Computed values

| Formula | Symmetry | Functional | Result |
|---|---|---|---|
| orthorhombic AuInSn2 | Cmcm | r2SCAN | electrons per atom (filled shells, Au 5d) 9.6; band centre from the Fermi level (filled shells, Au 5d) -5.28 eV; electrons per atom (filled shells, In 5s) 1.5; band centre from the Fermi level (filled shells, In 5s) -4.68 eV; electrons per atom (filled shells, In 5p) 1.6; band centre from the Fermi level (filled shells, In 5p) -3.96 eV |
| C14H20BClFeOSn | P-1 | r2SCAN+rVV10 | electrons per atom (filled shells, Fe 3d) 6.7; band centre from the valence band top (filled shells, Fe 3d) -0.55 eV; electrons per atom (filled shells, Sn 5s) 1.1; band centre from the valence band top (filled shells, Sn 5s) -7.89 eV; electrons per atom (filled shells, Sn 5p) 1.4; band centre from the valence band top (filled shells, Sn 5p) -3.47 eV |
| tetragonal Ti4FeIr3 | I4/mmm | r2SCAN | electrons per atom (filled shells, Ti 3d) 2.9; band centre from the Fermi level (filled shells, Ti 3d) -2.90 eV; electrons per atom (filled shells, Fe 3d) 6.8; band centre from the Fermi level (filled shells, Fe 3d) -2.16 eV; electrons per atom (filled shells, Ir 5d) 8.0; band centre from the Fermi level (filled shells, Ir 5d) -4.04 eV |
| hexagonal HfMnGe | P-62m | r2SCAN | electrons per atom (filled shells, Hf 5d) 3.2; band centre from the Fermi level (filled shells, Hf 5d) -2.31 eV; electrons per atom (filled shells, Mn 3d) 5.7; band centre from the Fermi level (filled shells, Mn 3d) -2.54 eV; electrons per atom (filled shells, Ge 4s) 1.3; band centre from the Fermi level (filled shells, Ge 4s) -9.49 eV |
| cubic Ni3TiS4 | P-43m | r2SCAN | electrons per atom (filled shells, Ni 3d) 8.7; band centre from the Fermi level (filled shells, Ni 3d) -1.97 eV; electrons per atom (filled shells, Ti 3d) 3.0; band centre from the Fermi level (filled shells, Ti 3d) -2.81 eV; electrons per atom (filled shells, S 3p) 4.6; band centre from the Fermi level (filled shells, S 3p) -3.89 eV |
| trigonal Mg2In7 | P-31m | r2SCAN | electrons per atom (filled shells, In 5s) 1.3; band centre from the Fermi level (filled shells, In 5s) -4.83 eV; electrons per atom (filled shells, In 5p) 2.0; band centre from the Fermi level (filled shells, In 5p) -3.42 eV |
| ZrTaAg | P4/nmm | r2SCAN | electrons per atom (filled shells, Zr 4d) 3.1; band centre from the Fermi level (filled shells, Zr 4d) -1.78 eV; electrons per atom (filled shells, Ta 5d) 4.1; band centre from the Fermi level (filled shells, Ta 5d) -1.63 eV; electrons per atom (filled shells, Ag 4d) 9.7; band centre from the Fermi level (filled shells, Ag 4d) -5.35 eV |
| Ca5Zn2Bi | I4/mcm | r2SCAN | electrons per atom (filled shells, Zn 3d) 10; band centre from the Fermi level (filled shells, Zn 3d) -7.23 eV; electrons per atom (filled shells, Bi 6s) 1.9; band centre from the Fermi level (filled shells, Bi 6s) -11.07 eV; electrons per atom (filled shells, Bi 6p) 4.9; band centre from the Fermi level (filled shells, Bi 6p) -2.59 eV |
| orthorhombic Ca3MgGa | Cmcm | r2SCAN | electrons per atom (filled shells, Ga 4s) 1.7; band centre from the Fermi level (filled shells, Ga 4s) -5.66 eV; electrons per atom (filled shells, Ga 4p) 3.6; band centre from the Fermi level (filled shells, Ga 4p) -1.23 eV |
| orthorhombic Hf2Zn3In | Fmmm | r2SCAN | electrons per atom (filled shells, In 5p) 3.0; band centre from the Fermi level (filled shells, In 5p) -3.10 eV |
| monoclinic C7H5FO2 | P21/c | r2SCAN+rVV10 | electrons per atom (filled shells, C 2p) 2.6; band centre from the valence band top (filled shells, C 2p) -4.63 eV; electrons per atom (filled shells, H 1s) 0.6; band centre from the valence band top (filled shells, H 1s) -5.86 eV; electrons per atom (filled shells, O 2p) 4.7; band centre from the valence band top (filled shells, O 2p) -3.96 eV |
| monoclinic BiSn3Se6 | P21/m | r2SCAN+rVV10 | electrons per atom (filled shells, Se 4p) 4.5; band centre from the Fermi level (filled shells, Se 4p) -3.05 eV |
| monoclinic C2H8AgClN2O4 | P21/c | r2SCAN+rVV10 | electrons per atom (filled shells, Ag 4d) 9.8; band centre from the valence band top (filled shells, Ag 4d) -2.27 eV; electrons per atom (filled shells, C 2p) 2.9; band centre from the valence band top (filled shells, C 2p) -5.62 eV; electrons per atom (filled shells, O 2p) 4.7; band centre from the valence band top (filled shells, O 2p) -4.34 eV |
| C5H4CuN3O | Pnma | r2SCAN+rVV10 | electrons per atom (filled shells, Cu 3d) 9.6; band centre from the valence band top (filled shells, Cu 3d) -1.02 eV; electrons per atom (filled shells, C 2p) 2.3; band centre from the valence band top (filled shells, C 2p) -6.54 eV; electrons per atom (filled shells, O 2p) 4.6; band centre from the valence band top (filled shells, O 2p) -5.73 eV |
| monoclinic Sn3IrS8 | C2/m | r2SCAN+rVV10 | electrons per atom (filled shells, Sn 5s) 1.2; band centre from the Fermi level (filled shells, Sn 5s) -7.66 eV; electrons per atom (filled shells, Sn 5p) 2.0; electrons per atom (filled shells, Ir 5d) 7.4; band centre from the Fermi level (filled shells, Ir 5d) -2.76 eV; electrons per atom (filled shells, S 3p) 4.5 |
| rhombohedral Mg5Al9 | R-3m | r2SCAN | electrons per atom (filled shells, Al 3p) 2.6; band centre from the Fermi level (filled shells, Al 3p) -3.68 eV |